r2SCAN shifted to the HSE06 gap gives F6 Hg1 Na1 Tl1 (space group P4$_2$nm) an ordinary refractive index at 589 nm of 1.60 and a refractive index at 589 nm for light polarized along c of 1.63. HSE06 gives C7H7Cl2CuN7 (space group P-1) a largest sphere-integrated Cu moment magnitude of 0.70 Bohr magnetons.